{"compound": "Be2Li4P2S", "space_group": "P-3m1, No. 164", "method": "HSE06+D3", "net magnetic moment μ [μB per atom]": 0.0}
{"compound": "Ti4Be5Si3", "space_group": "Pmn21", "method": "phonons alone in r2SCAN, at 300 K", "r2SCAN electron mean free path at 300 K, including any spin-orbit correction [nm]": 6.3, "ρph(300 K) [μΩ-cm]": 27.56}
{"compound": "LiTaIrAl", "space_group": "F-43m", "system": "temperature: 300, mass of: Al, mass: 1.0", "method": "Boltzmann equation in r2SCAN, with Al's mass set to 1", "κl,avg (300 K, BTE, r2SCAN, mass of one element modified) [W/mK]": 65.63, "phonon thermal conductivity κph in the highest-κ direction at 300 K, from the Boltzmann equation with r2SCAN and a modified mass for one element [W/mK]": 65.63, "lattice thermal conductivity along the least conductive direction at 300 K (BTE, r2SCAN, one element's atomic mass modified) [W/mK]": 65.63, "ratio of maximum to minimum directional lattice thermal conductivity at 300 K from the Boltzmann transport equation with r2SCAN and an altered atomic mass for one element": 1.00, "isotopically pure average lattice thermal conductivity at 300 K (r2SCAN, BTE, one element's mass changed) [W/mK]": 68.07, "r²SCAN BTE mode-averaged phonon linewidth normalized by frequency at 300 K with mass substitution on one element [%]": 0.12}
{"compound": "SnGa2ZnN4", "space_group": "I-4, No. 82", "method": "r²SCAN", "a-axis lattice thermal conductivity at 300 K (r2SCAN, phonon BTE) [W/mK]": 62.96, "b-axis κl at T = 300 K obtained by solving the BTE with the r²SCAN functional [W/mK]": 62.96, "r2SCAN BTE lattice thermal conductivity along c at 300 K [W/mK]": 64.10, "phonon MFP at 50% of cumulative κL at 300 K from the Boltzmann transport equation with r2SCAN [nm]": 308.8, "direction-averaged phonon thermal conductivity of the isotopically pure crystal at 300 K from the Boltzmann transport equation with r2SCAN [W/mK]": 71.02, "four-phonon contribution to the total scattering rate of heat-carrying phonons at 300 K (BTE, r2SCAN) [%]": 3.6}
{"compound": "BaPd2O3", "space_group": "I41/amd", "system": "(100) surface", "method": "r²SCAN", "E_surf [J/m^2]": 1.1}
{"compound": "TaTiSr2O6(211) slab", "space_group": "I4/m, No. 87", "method": "r2SCAN+D3", "E_surf [J/m^2]": 1.7}
{"compound": "Ag2CuTaSe4", "space_group": "P-42m", "system": "gap: HSE06, wavelength: 198, period: 100, width: 30, height: 150", "method": "Meep, on r2SCAN+rVV10 with the gap of HSE06", "polarization extinction ratio (PER) of the wire grid at 198 nm [dB]": 31.0, "transmission of the wire grid at 198 nm [%]": 31}
{"compound": "MoAs (molybdenum monoarsenide)", "space_group": "P-6m2, No. 187", "system": "spin-orbit: if heavy", "method": "r²SCAN", "r2SCAN electron-phonon resistivity at 300 K in the lowest-resistivity direction, including any SOC correction [μΩ-cm]": 12.08, "r2SCAN electrical resistivity anisotropy ratio (max/min, including any SOC correction)": 1.34, "ρph(77 K) from Ziman's formula (r2SCAN, with any SOC correction) [μΩ-cm]": 1.80, "relative increase in electron-phonon resistivity with temperature at 300 K in r²SCAN (spin-orbit correction included, if any) [% per K]": 0.377, "Drude relaxation time at 300 K (r2SCAN, with any spin-orbit correction) [fs]": 13.5, "plasma frequency ωp (r²SCAN, with any spin-orbit correction) [eV]": 4.99}